{"compound": "CuAgBa2", "space_group": "R3m, #160", "system": "-3% biaxial strain in the (11-20) plane", "method": "HSE06 hybrid DFT", "calculated VBM–CBM gap [eV]": 0.0}